Simulation summary

1. BaReF6 (R-3m), (11-20) surface, 3.7 Å film: HSE06 hybrid DFT electron affinity 2.7 eV
2. AlNY₃ (Cmcm): PET-MAD-S 1.6 (machine-learned potential) volume 22 Å³/atom
3. Cs₂S₄Zn₃ (Ibam), Ga substitutional on Zn (site 2 of 2), 1 in 12: optPBE-vdW (remark: doubtful: it includes the strain energy of another functional's geometry) substitution energy 1.3 eV
4. MgO₄Zn₃ (P2₁/m), (0 1 0) surface plane, 7.5 Å film: DFT (PBEsol) electron affinity 4.6 eV
5. AlAs₂Ga₂Sb (P3m1), Te substitutional on As (site 1 of 4), 1 in 12: DFT-LDA (remark: doubtful: it includes the strain energy of another functional's geometry) substitution energy 0.6 eV
6. tetragonal BaNi₂P₄: HISS+SOC calculated band gap 0.0 eV
7. Al₆Au₃Sr₂ (P6̄2m), (101̄0) surface plane, 20.6 Å film: r²SCAN+SOC work function 3.2 eV
8. AgKMgSe₂ (C2/m), Zn substitutional on Mg, 1 in 6: HSE06 hybrid DFT calculated widest gap near the Fermi level 2.589 eV, calculated gap between filled and empty levels 2.589 eV
9. B1 SSc, K substitutional on Sc, 1 in 16: r2SCAN meta-GGA lattice constant a 5.269 Å, mean distance from the doped site to its 6 nearest neighbours 2.761 Å, change in volume per atom 2.944 %
10. Br₆Ga₂Pb (R3), neutral vacant Br site (site 2 of 2), 36-atom cell: r²SCAN+D3(BJ) net spin moment of the cell 1 μB, largest spin moment on one atom 0.203 μB
11. SSe₃Sn₂ (R3̄m), 2D sheet, 2 layers: r²SCAN+rVV10 electron affinity 5.5 eV
12. Pb4Sn2Se3Te3 (P1), neutral Se vacancy (site 1 of 3), 24-atom cell: M06-SX calculated widest gap near the Fermi level 0.258 eV, calculated gap between filled and empty levels 0.258 eV
13. CdPb₂SSe₂ (Imm2): HSE12s (remark: doubtful) mean electron effective mass 0.18 m_e
14. MoV (Fd3̄m), (0 0 1) surface plane, 10.6 Å film: r2SCAN meta-GGA (remark: doubtful) net magnetic moment 0.4 μB/atom
15. Au3In2Sb (Cmcm), (010) surface, 3.7 Å film: HSE06 hybrid DFT density of states within about 0.2 eV of the Fermi level 0.441 states/eV per atom
16. Mg4Ag5Bi (P4/mmm), (110) surface, 4.8 Å film: r²SCAN+D4+SOC work function 3.8 eV
17. low-pressure BMg₃N₃, Se substitutional on N (5-fold site), 1 in 24: HSE06 hybrid DFT calculated widest gap near the Fermi level 1.774 eV, calculated gap between filled and empty levels 0.000 eV
18. AlPdPt₂Ti₃Zn₂ (Amm2), neutral vacant Pt site, 27-atom cell, from the pure elements: PET-OMat-S (machine-learned potential) formation energy 3.3 eV
19. B₄Co₂Ti (Immm), neutral vacant Co site, 35-atom cell, from the pure elements: MS-B86bl (remark: doubtful: it includes the strain energy of another functional's geometry) formation energy 2.6 eV
20. PPdSr (I4₁md), (1 0 0) surface plane, 10.5 Å film: DFT (PBEsol) surface energy 1.1 J/m2
21. BaNiP₂V (I4̄m2), (1 0 0) surface plane, 3.9 Å film: HSE06 hybrid DFT calculated band gap 0.7 eV
22. MgRh₂W (P4/mmm), (1 1 0) surface plane, 4.0 Å film: DFT-LDA work function 4.8 eV
23. Fe₂MnPt (I4/mmm), (1 0 0) surface plane, 7.2 Å film: MS1 (remark: not the ground state) density of states within about 0.2 eV of the Fermi level 0.791 states/eV per atom, spin polarisation near the Fermi level -25.27 %, largest spin moment on one atom 4.093 μB
24. 1T-NbS₂ (P3̄m1), Ge substitutional on S, 1 in 18: r2SCAN meta-GGA density of states within about 0.4 eV of the Fermi level 0.502 states/eV per atom